{"compound": "gaseous Zn(NHMe)⁺", "system": "singlet, cation of: (methylamido)zinc", "method": "ωB97X-D3(BJ)", "remark": "a ground state's spin is unsure; the ion is at best metastable", "Hirshfeld charge of the zinc atom [e]": 0.85, "Hirshfeld charge on the methylamido ligand [e]": 0.15}